Simulation summary

With HSE06+SOC, we obtain for Cd4TeS3 (R3m) an electrical conductivity per relaxation time σ/τ of the undoped material at 300 K of 0.00097 ×10¹⁸ per Ω m s, an electrical conductivity per relaxation time σ/τ of the undoped material at 600 K of 0.079 ×10¹⁸ per Ω m s and an electrical conductivity per relaxation time σ/τ of the undoped material at 900 K of 0.41 ×10¹⁸ per Ω m s.

Calculations on AlB2-type titanium diboride with r2SCAN+SOC (remark: The undoped crystal's own electrons and holes change the coefficient by 10 μV/K or more up to 10²¹ per cm³ at 300 K, up to 10²¹ at 600 K and up to 10²¹ at 900 K, and the second set's often at heavier doping and lower temperature too. Those values, of which some even have their sign reversed, hang on the overlap, and on giving electrons and holes the same relaxation time. r2SCAN can close a real gap) yield an a-axis electrical conductivity per relaxation time σ/τ of the undoped material at 300 K of 300 ×10¹⁸ per Ω m s, an a-axis electrical conductivity per relaxation time σ/τ of the undoped material at 600 K of 290 ×10¹⁸ per Ω m s, an a-axis electrical conductivity per relaxation time σ/τ of the undoped material at 900 K of 290 ×10¹⁸ per Ω m s, an intrinsic σ/τ along c at 300 K of 260 ×10¹⁸ per Ω m s, an intrinsic σ/τ along c at 600 K of 260 ×10¹⁸ per Ω m s and an intrinsic σ/τ along c at 900 K of 260 ×10¹⁸ per Ω m s.

With HSE06+SOC, we obtain for hexagonal SrIn2 (P6_3/mmc, #194) an electrical conductivity per relaxation time σ/τ of the undoped material at 300 K of 54 ×10¹⁸ per Ω m s, an electrical conductivity per relaxation time σ/τ of the undoped material at 600 K of 57 ×10¹⁸ per Ω m s and an electrical conductivity per relaxation time σ/τ of the undoped material at 900 K of 63 ×10¹⁸ per Ω m s.

With r2SCAN+SOC, we obtain for tetragonal SrSiP2 (I-42d, #122) an a-axis electrical conductivity per relaxation time σ/τ of the undoped material at 900 K of 0.00044 ×10¹⁸ per Ω m s and an intrinsic σ/τ along c at 900 K of 0.00065 ×10¹⁸ per Ω m s.

Calculations on YAuSn (P63mc) with r2SCAN+SOC (remark: The undoped crystal's own electrons and holes change the coefficient by 10 μV/K or more up to 10²⁰ per cm³ at 300 K, up to 10²⁰ at 600 K and up to 10²⁰ at 900 K, and the second set's often at heavier doping and lower temperature too. Those values, of which some even have their sign reversed, hang on the overlap, and on giving electrons and holes the same relaxation time. r2SCAN can close a real gap. HSE06 gives these bands no gap) yield an a-axis electrical conductivity per relaxation time σ/τ of the undoped material at 300 K of 55 ×10¹⁸ per Ω m s, an a-axis electrical conductivity per relaxation time σ/τ of the undoped material at 600 K of 58 ×10¹⁸ per Ω m s, an a-axis electrical conductivity per relaxation time σ/τ of the undoped material at 900 K of 62 ×10¹⁸ per Ω m s, an intrinsic σ/τ along c at 300 K of 19 ×10¹⁸ per Ω m s, an intrinsic σ/τ along c at 600 K of 21 ×10¹⁸ per Ω m s and an intrinsic σ/τ along c at 900 K of 24 ×10¹⁸ per Ω m s.

Calculations on triclinic TlC3H2S (P-1, #2) with r2SCAN+SOC yield an electrical conductivity per relaxation time σ/τ of the undoped material at 900 K of 0.00029 ×10¹⁸ per Ω m s.

With HSE06+SOC, we obtain for orthorhombic HfZr2N4 (Cmcm, #63) an electrical conductivity per relaxation time σ/τ of the undoped material at 600 K of 0.0058 ×10¹⁸ per Ω m s and an electrical conductivity per relaxation time σ/τ of the undoped material at 900 K of 0.11 ×10¹⁸ per Ω m s.

With r2SCAN+SOC, we obtain for As2Se2S (C2/m) (remark: The undoped crystal's own electrons and holes change the coefficient by 10 μV/K or more up to 10¹⁹ per cm³ at 900 K, and the second set's often at heavier doping and lower temperature too. Those values hang on the gap, and on giving electrons and holes the same relaxation time. r2SCAN usually makes a gap too narrow. HSE06 gives these bands a gap of 1.18 eV) an electrical conductivity per relaxation time σ/τ of the undoped material at 600 K of 0.0018 ×10¹⁸ per Ω m s and an electrical conductivity per relaxation time σ/τ of the undoped material at 900 K of 0.056 ×10¹⁸ per Ω m s.

With HSE06+SOC, we obtain for chalcopyrite AgInS2 (I-42d) an electrical conductivity per relaxation time σ/τ of the undoped material at 900 K of 0.00057 ×10¹⁸ per Ω m s.

With r2SCAN+SOC, we obtain for orthorhombic barium monogermanide (BaGe) (Cmcm, #63) (remark: The undoped crystal's own electrons and holes change the coefficient by 10 μV/K or more up to 10²⁰ per cm³ at 300 K, up to 10²¹ at 600 K and up to 10²¹ at 900 K, and the second set's often at heavier doping and lower temperature too. Those values, of which some even have their sign reversed, hang on the overlap, and on giving electrons and holes the same relaxation time. r2SCAN can close a real gap. HSE06 gives these bands no gap) an electrical conductivity per relaxation time σ/τ of the undoped material at 300 K of 68 ×10¹⁸ per Ω m s, an electrical conductivity per relaxation time σ/τ of the undoped material at 600 K of 71 ×10¹⁸ per Ω m s and an electrical conductivity per relaxation time σ/τ of the undoped material at 900 K of 76 ×10¹⁸ per Ω m s.

Calculations on monoclinic Cu2B2Se3S (C2, #5) with r2SCAN+SOC yield an electrical conductivity per relaxation time σ/τ of the undoped material at 900 K of 0.00020 ×10¹⁸ per Ω m s.

With r2SCAN+SOC, we obtain for TlI-type tin monosulfide (remark: The undoped crystal's own electrons and holes change the coefficient by 10 μV/K or more up to 10¹⁸ per cm³ at 600 K and up to 10¹⁹ at 900 K, and the second set's often at heavier doping and lower temperature too. Those values hang on the gap, and on giving electrons and holes the same relaxation time. r2SCAN usually makes a gap too narrow. HSE06 gives these bands a gap of 0.55 eV) an a-axis electrical conductivity per relaxation time σ/τ of the undoped material at 300 K of 0.0023 ×10¹⁸ per Ω m s, an a-axis electrical conductivity per relaxation time σ/τ of the undoped material at 600 K of 0.12 ×10¹⁸ per Ω m s, an a-axis electrical conductivity per relaxation time σ/τ of the undoped material at 900 K of 0.60 ×10¹⁸ per Ω m s, a b-axis electrical conductivity per relaxation time σ/τ of the undoped material at 300 K of 0.0039 ×10¹⁸ per Ω m s, a b-axis electrical conductivity per relaxation time σ/τ of the undoped material at 600 K of 0.23 ×10¹⁸ per Ω m s and a b-axis electrical conductivity per relaxation time σ/τ of the undoped material at 900 K of 1.2 ×10¹⁸ per Ω m s.

Calculations on stannite-type copper zinc germanium sulfide with r2SCAN+SOC (remark: The undoped crystal's own electrons and holes change the coefficient by 10 μV/K or more up to 10¹⁹ per cm³ at 900 K, and the second set's often at heavier doping and lower temperature too. Those values hang on the gap, and on giving electrons and holes the same relaxation time. r2SCAN usually makes a gap too narrow. HSE06 gives these bands a gap of 1.64 eV) yield an a-axis electrical conductivity per relaxation time σ/τ of the undoped material at 600 K of 0.0029 ×10¹⁸ per Ω m s, an a-axis electrical conductivity per relaxation time σ/τ of the undoped material at 900 K of 0.070 ×10¹⁸ per Ω m s, an intrinsic σ/τ along c at 600 K of 0.0025 ×10¹⁸ per Ω m s and an intrinsic σ/τ along c at 900 K of 0.056 ×10¹⁸ per Ω m s.

With HSE06+SOC, we obtain for orthorhombic NaLi3Si6 (Pnma, #62) an intrinsic σ/τ along c at 300 K of 0.00033 ×10¹⁸ per Ω m s, an intrinsic σ/τ along c at 600 K of 0.081 ×10¹⁸ per Ω m s and an intrinsic σ/τ along c at 900 K of 0.61 ×10¹⁸ per Ω m s.

With HSE06+SOC, we obtain for orthorhombic ScTaIr2Sb2 (Pmn2_1, #31) an a-axis electrical conductivity per relaxation time σ/τ of the undoped material at 600 K of 0.00012 ×10¹⁸ per Ω m s, an a-axis electrical conductivity per relaxation time σ/τ of the undoped material at 900 K of 0.0080 ×10¹⁸ per Ω m s, a b-axis electrical conductivity per relaxation time σ/τ of the undoped material at 600 K of 2.7e-05 ×10¹⁸ per Ω m s, a b-axis electrical conductivity per relaxation time σ/τ of the undoped material at 900 K of 0.0017 ×10¹⁸ per Ω m s, an intrinsic σ/τ along c at 600 K of 9.3e-05 ×10¹⁸ per Ω m s and an intrinsic σ/τ along c at 900 K of 0.0063 ×10¹⁸ per Ω m s.

With r2SCAN+SOC, we obtain for L12 yttrium trialuminide (remark: The undoped crystal's own electrons and holes change the coefficient by 10 μV/K or more up to 10²¹ per cm³ at 300 K, up to 10²¹ at 600 K and up to 10²¹ at 900 K, and the second set's often at heavier doping and lower temperature too. Those values, of which some even have their sign reversed, hang on the overlap, and on giving electrons and holes the same relaxation time. r2SCAN can close a real gap. HSE06 gives these bands no gap) an electrical conductivity per relaxation time σ/τ of the undoped material at 300 K of 720 ×10¹⁸ per Ω m s, an electrical conductivity per relaxation time σ/τ of the undoped material at 600 K of 720 ×10¹⁸ per Ω m s and an electrical conductivity per relaxation time σ/τ of the undoped material at 900 K of 720 ×10¹⁸ per Ω m s.